At the MACE-MPA-0 (machine-learned potential) level, SrMgSn₂O₆ in R3, #146 shows an elastic constant C44 of 43.27 GPa, a Poisson's ratio (Hill average) of 0.292, a longitudinal speed of sound in a polycrystal of 5.827 km/s, a transverse speed of sound in a polycrystal of 3.159 km/s and an elastic Debye temperature of 444.5 K. At the PBEsol level, ZrRuFeSn in F-43m shows an elastic constant C44 of 102.5 GPa, a Poisson's ratio (Hill average) of 0.281, a longitudinal speed of sound in a polycrystal of 5.877 km/s, a transverse speed of sound in a polycrystal of 3.246 km/s and an elastic Debye temperature of 431.1 K. According to PBEsol, ordered MnSe₀.₇₅S₀.₂₅ in P4̄3m, #215 (remark: not the ground state) has an elastic constant C44 of 18.81 GPa, a largest spin moment on one atom of 4.245 μB, a Poisson's ratio (Hill average) of 0.339, a longitudinal speed of sound in a polycrystal of 3.553 km/s, a transverse speed of sound in a polycrystal of 1.755 km/s and an elastic Debye temperature of 204.9 K. At the MACE-MPA-0 (machine-learned potential) level, Pd₅AuIn₄ in P4/mmm, #123 shows an elastic constant C44 of 45.71 GPa and a Poisson's ratio (Hill average) of 0.418.